We ran r2SCAN meta-GGA on CaFeCoGe2 [I-4m2] and found that its stiffness matrix element C11 is 162 GPa, its stiffness matrix element C12 is 30.1 GPa, its stiffness matrix element C13 is 55.9 GPa, its stiffness matrix element C33 is 149 GPa, its stiffness matrix element C44 is 59.6 GPa and its stiffness matrix element C66 is 59.9 GPa.